Formula & System & Theory & Remark & Result \\
\hline
glassy InGaZnO$_{4}$ & O atom (bonded to 2 In and 1 Ga; 3.39 Å from the defect) at interstitial H (charge -1; as H on metal; nearest metals In at 2.1 Å, In at 2.1 Å, Zn at 2.7 Å, Ga at 2.7 Å and In at 2.7 Å) & DFT-r2SCAN & such values missed their lab check; a learned potential made the glass; usually not the lowest form at this charge & C_Q(¹⁷O) -4.02 MHz; asymmetry parameter of the nuclear quadrupole interaction 0.77 \\
non-crystalline In–Ga–Zn oxide with [In]:[Ga]:[Zn] = 2:2:1 & O atom (bonded to 3 In and 1 Ga at 1.89 to 2.32 Å), quenched structure 7, no defects & LAK on r2SCAN geometries & such values missed their lab check; a learned potential made the glass & C_Q(¹⁷O) -2.75 MHz \\
non-crystalline In–Ga–Zn oxide with [In]:[Ga]:[Zn] = 2:3:1 & O atom (bonded to 3 In; 3.33 Å from the defect) at an O vacancy holding two H (charge 0; as two H on metals; the missing O was bonded to 2 In, 1 Ga and 1 Zn; nearest metals In at 1.8 Å, Ga at 2.1 Å, Zn at 2.4 Å, In at 2.4 Å and In at 3.4 Å) & DFT-r2SCAN & such values missed their lab check; a learned potential made the glass & C_Q(¹⁷O) 4.18 MHz; asymmetry parameter of the nuclear quadrupole interaction 0.82 \\
amorphous In-Ga-Zn oxide (In:Ga:Zn = 4:2:3) & O atom (bonded to 1 In, 1 Ga and 2 Zn; 3.93 Å from the defect) at an O vacancy (charge +2; the missing O was bonded to 2 In, 1 Ga and 1 Zn; nearest metals Ga at 2.1 Å, In at 2.4 Å, In at 2.5 Å, Zn at 2.7 Å and In at 3.0 Å) & DFT-r2SCAN & such values missed their lab check; a learned potential made the glass & C_Q(¹⁷O) 1.34 MHz; asymmetry parameter of the nuclear quadrupole interaction 0.36 \\
non-crystalline In–Ga–Zn oxide with [In]:[Ga]:[Zn] = 2:1:2 & O atom (bonded to 1 In, 1 Ga and 1 Zn at 1.85 to 2.17 Å), quenched structure 3, no defects & LAK on r2SCAN geometries & such values missed their lab check; a learned potential made the glass & C_Q(¹⁷O) 4.33 MHz \\
a-In-Ga-O (cation ratio In:Ga = 3:1) & O atom (bonded to 2 In and 1 Ga; 3.73 Å from the defect) at an O vacancy (charge +2; the missing O was bonded to 1 In and 2 Ga; nearest metals Ga at 2.0 Å, Ga at 2.1 Å, In at 2.2 Å, Ga at 3.2 Å and In at 3.2 Å) & LAK on r2SCAN geometries & such values missed their lab check; a learned potential made the glass & C_Q(¹⁷O) 4.13 MHz \\
non-crystalline In–Ga–Zn oxide with [In]:[Ga]:[Zn] = 1:3:2 & O atom (bonded to 1 In and 3 Zn at 2.02 to 2.10 Å), quenched structure 4, no defects & LAK on r2SCAN geometries & such values missed their lab check; a learned potential made the glass & C_Q(¹⁷O) -1.82 MHz \\
non-crystalline In–Ga–Zn oxide with [In]:[Ga]:[Zn] = 4:1:1 & O atom (bonded to 2 In and 2 Zn; 2.97 Å from the defect) at an O vacancy (charge +2; the missing O was bonded to 3 In and 1 Ga; nearest metals Ga at 2.1 Å, In at 2.5 Å, In at 2.5 Å, In at 2.6 Å and Zn at 2.8 Å) & LAK on r2SCAN geometries & such values missed their lab check; a learned potential made the glass; the sign means little, as η is near 1 & C_Q(¹⁷O) 1.39 MHz \\
non-crystalline In–Ga–Zn oxide with [In]:[Ga]:[Zn] = 3:1:1 & O atom (neighbours In at 2.07 Å (which has 4 O), In at 2.14 Å (6 O), In at 2.17 Å (6 O); 1.89 Å from the defect) at an O vacancy holding one H (charge +1; as H on metal; the missing O was bonded to 3 In; nearest metals In at 2.1 Å, In at 2.1 Å, In at 2.1 Å, Ga at 3.5 Å and In at 3.8 Å) & HSE06 on r2SCAN geometries & such values missed their lab check; a learned potential made the glass & C_Q(¹⁷O) 4.82 MHz; asymmetry parameter of the nuclear quadrupole interaction 0.59 \\
glassy Ga$_{2}$O$_{3}$ & O atom (bonded to 3 Ga; 3.78 Å from the defect) at an O vacancy holding one H (charge +1; as H on metal; the missing O was bonded to 3 Ga; nearest metals Ga at 1.8 Å, Ga at 2.0 Å, Ga at 2.3 Å, Ga at 3.1 Å and Ga at 3.2 Å) & HSE06 on r2SCAN geometries & such values missed their lab check; a learned potential made the glass & C_Q(¹⁷O) 6.60 MHz \\
non-crystalline In–Ga–Zn oxide with [In]:[Ga]:[Zn] = 1:2:1 & O atom (bonded to 2 In and 1 Ga; 2.95 Å from the defect) at an O vacancy (charge +2; the missing O was bonded to 2 In and 1 Ga; nearest metals Ga at 2.0 Å, In at 2.0 Å, In at 2.9 Å, In at 3.4 Å and Ga at 3.5 Å) & DFT-r2SCAN & such values missed their lab check; a learned potential made the glass; includes a lasting rearrangement of the glass & C_Q(¹⁷O) 4.52 MHz; asymmetry parameter of the nuclear quadrupole interaction 0.28 \\
amorphous In-Ga-Zn oxide (In:Ga:Zn = 5:1:3) & O atom (bonded to 3 In and 1 Ga; to 2 In, 1 Ga and 1 Zn without the defect; 2.91 Å from the defect) at interstitial H (charge -1; as a hydroxyl; nearest metals Zn at 2.4 Å, In at 2.6 Å, Zn at 2.6 Å, In at 2.7 Å and Zn at 2.9 Å) & DFT-r2SCAN & such values missed their lab check; a learned potential made the glass; it may ionize in a larger cell; metals trap two of the electrons, and in HSE06 such forms are almost never as stable as charge +1; includes a lasting rearrangement of the glass & C_Q(¹⁷O) 3.24 MHz; asymmetry parameter of the nuclear quadrupole interaction 0.50 \\
non-crystalline In–Ga–Zn oxide with [In]:[Ga]:[Zn] = 1:3:6 & O atom (neighbours Ga at 1.79 Å (which has 4 O), Ga at 1.79 Å (4 O), Zn at 2.39 Å (5 O); 2.58 Å from the defect) at an O vacancy holding one H (charge +1; as H on metal; the missing O was bonded to 1 Ga and 3 Zn; nearest metals Zn at 1.8 Å, Zn at 1.9 Å, Zn at 2.3 Å, Ga at 2.8 Å and Zn at 3.3 Å) & HSE06 on r2SCAN geometries & such values missed their lab check; a learned potential made the glass & C_Q(¹⁷O) -4.25 MHz; asymmetry parameter of the nuclear quadrupole interaction 0.75 \\
non-crystalline In–Ga–Zn oxide with [In]:[Ga]:[Zn] = 2:1:1 & O atom (bonded to 1 In, 1 Ga and 2 Zn; 2.52 Å from the defect) at interstitial H (charge -1; as a hydroxyl; nearest metals Ga at 2.3 Å, Ga at 2.4 Å, Zn at 2.6 Å, Zn at 2.6 Å and Zn at 2.6 Å) & LAK on r2SCAN geometries & such values missed their lab check; a learned potential made the glass; it may ionize in a larger cell; metals trap two of the electrons, and in HSE06 such forms are almost never as stable as charge +1 & C_Q(¹⁷O) 2.34 MHz \\
amorphous Ga-Zn oxide (Ga:Zn = 5:1) & O atom (bonded to 3 Ga; 3.25 Å from the defect) at an O vacancy holding two H (charge +2; as one H on metal and a hydroxyl; the missing O was bonded to 2 Ga and 2 Zn; nearest metals Ga at 1.8 Å, Zn at 2.2 Å, Ga at 2.3 Å, Zn at 2.5 Å and Ga at 3.2 Å) & HSE06 on r2SCAN geometries & such values missed their lab check; a learned potential made the glass & C_Q(¹⁷O) 6.34 MHz \\
non-crystalline In–Ga–Zn oxide with [In]:[Ga]:[Zn] = 2:1:3 & O atom (bonded to 2 In and 1 Zn at 1.89 to 2.12 Å), quenched structure 1, no defects & HSE06 on r2SCAN geometries & such values missed their lab check; a learned potential made the glass & C_Q(¹⁷O) 4.10 MHz \\